First-principles data

Within r2SCAN+rVV10, the etch step (*Ge)(*GeF)GeF2 + HF(g) → (*GeF)GeF3 + *GeH (HF breaking the Ge-Ge back bond; once the site has reacted with 1 F2) on Ge(110) with a monolayer of F (one on each outermost Ge atom) (1.36 nm² supercell) is found to have a zero-point correction to the activation barrier (from the adsorbed state) of -0.10 eV, a zero-point correction to the transition-state energy (relative to the separated reactants) of -0.03 eV, a zero-point correction to the adsorption energy before reaction of 0.07 eV and a zero-point correction to the reaction energy (from the separated reactants to the product) of 0.01 eV.
The etch step Br2(g) → Br (on 1 O) + Br (on 2 Zr), with the surface's O-Zr and Zr-O formed, and O-Zr and Zr-O parted (Br2 breaking its Br-Br bond) on clean (001) facet of m-ZrO2 (surface unit cell of 1.07 nm²) was studied in r2SCAN+rVV10 (remark: the saddle covers only a later part of the step; the saddle may be that of another motion; the surface is metastable, as it has a lower form), where its zero-point correction to the activation barrier (from the start of the path) equals 0.00 eV and its zero-point correction to the transition-state energy (relative to the separated reactants) equals 0.03 eV.
The ligand transfer F* + CCl4 → Cl* + CFCl3, which hands Cl to a top In atom (originally bonded to 6 F) on InF3 (01-12) (surface unit cell of 1.17 nm²) was studied in r2SCAN+rVV10 (remark: the saddle may be that of another motion), where its zero-point correction to the activation barrier (from the adsorbed state) equals -0.01 eV and its zero-point correction to the transition-state energy (relative to the separated reactants) equals 0.01 eV.
The etch step (*O)3Si(OH) + H2O(g) → (*O)2Si(OH)2 + *OH (H2O breaking the Si-O back bond) on α-quartz SiO2 (10-10) slab, vicinal silanol coverage 7.6 nm⁻² (1.31 nm² supercell) was studied in r2SCAN+rVV10, where its zero-point correction to the activation barrier (from the adsorbed state) equals -0.10 eV, its zero-point correction to the transition-state energy (relative to the separated reactants) equals 0.01 eV, its zero-point correction to the adsorption energy before reaction equals 0.11 eV and its zero-point correction to the reaction energy (from the separated reactants to the product) equals 0.08 eV.
Within r2SCAN+rVV10, the reaction SiCl4 → SiCl3* + Cl* (dissociative adsorption) on pristine amorphous InGaZnO4 (1.16 nm² surface cell) (remark: one patch of a glass that a learned potential made) is found to have a zero-point correction to the activation barrier (from the adsorbed state) of -0.01 eV, a zero-point correction to the transition-state energy (relative to the separated reactants) of 0.01 eV, a zero-point correction to the adsorption energy before reaction of 0.02 eV and a zero-point correction to the reaction energy (from the separated reactants to the product) of 0.04 eV.
Within r2SCAN+rVV10, the ligand transfer F* + TiCl4 → Cl* + TiFCl3, which hands Cl to a top Al atom (originally bonded to 5 F) on a-AlF3 (surface unit cell of 1.39 nm²) (remark: one site of one small amorphous model) is found to have a zero-point correction to the activation barrier (from the adsorbed state) of -0.02 eV, a zero-point correction to the transition-state energy (relative to the separated reactants) of 0.00 eV, a zero-point correction to the adsorption energy before reaction of 0.02 eV and a zero-point correction to the reaction energy (from the separated reactants to the separated products) of -0.01 eV.
Within r2SCAN+rVV10, the reaction NH2* + MeOH → OMe* + NH3 (surface group's replacement) on GaN(10-10) surface with one NH2 bonded to each topmost Ga atom and one H to each topmost N atom (0.99 nm² surface cell) is found to have a zero-point correction to the activation barrier (from the adsorbed state) of 0.02 eV, a zero-point correction to the transition-state energy (relative to the separated reactants) of 0.06 eV, a zero-point correction to the adsorption energy before reaction of 0.04 eV and a zero-point correction to the reaction energy (from the separated reactants to the separated products) of -0.04 eV.
The reaction H2(g) + Cl* → H* + HCl(g) (exchange with a surface group; the molecule's H atom bonds to the surface group's Cl atom, and the rest of the molecule stays on the surface) at a surface Ga atom on otherwise clean GaP(110) surface (an adjacent phosphorus terminated by hydrogen, lateral cell area 1.25 nm²) was studied in r2SCAN+rVV10 (remark: the saddle covers only part of the step), where its zero-point correction to the activation barrier (from the start of the path) equals -0.01 eV and its zero-point correction to the transition-state energy (relative to the separated reactants) equals 0.03 eV.
The etch step *TiCl + HCl(g) → *TiCl-Cl + H (on 1 O) (HCl splitting its H-Cl bond; once the site has reacted with 1 HCl) on (001)-oriented tetragonal SrTiO3 with a clean TiO2-terminated surface (surface unit cell of 1.21 nm²) was studied in r2SCAN+rVV10 (remark: the saddle covers only a later part of the step; the saddle may be that of another motion), where its zero-point correction to the activation barrier (from the adsorbed state) equals 0.02 eV and its zero-point correction to the transition-state energy (relative to the separated reactants) equals 0.04 eV.
The reaction O-H* + GaCl3 → O-GaCl2* + HCl (first ligand exchange) on hydroxylated m-HfO2(-111) surface with 2.3 nm⁻² terminal and 2.3 nm⁻² bridging OH (1.31 nm² surface cell) was studied in r2SCAN+rVV10, where its zero-point correction to the activation barrier (from the adsorbed state) equals -0.05 eV, its zero-point correction to the transition-state energy (relative to the separated reactants) equals 0.00 eV, its zero-point correction to the adsorption energy before reaction equals 0.05 eV and its zero-point correction to the reaction energy (from the separated reactants to the separated products) equals -0.09 eV.
The ligand transfer F* + SiCl4 → Cl* + SiFCl3, which hands Cl to the added Zr atom (originally bonded to 6 F; already with 2 Cl in place of as many F) on β-phase ZrF4(100) with a single added ZrF4 unit (surface unit cell of 1.54 nm²) was studied in r2SCAN+rVV10, where its zero-point correction to the activation barrier (from the adsorbed state) equals 0.00 eV, its zero-point correction to the transition-state energy (relative to the separated reactants) equals 0.02 eV and its zero-point correction to the adsorption energy before reaction equals 0.02 eV.
Within r2SCAN+rVV10, the ligand transfer F* + BCl3 → Cl* + BFCl2, which hands Cl to a top Hf atom (originally bonded to 6 F; already with 2 Cl in place of as many F) on HfF4 (100) (surface unit cell of 1.52 nm²) (remark: other bonds change too) is found to have a zero-point correction to the activation barrier (from the adsorbed state) of -0.01 eV, a zero-point correction to the transition-state energy (relative to the separated reactants) of 0.01 eV and a zero-point correction to the reaction energy (from the separated reactants to the separated products) of 0.02 eV.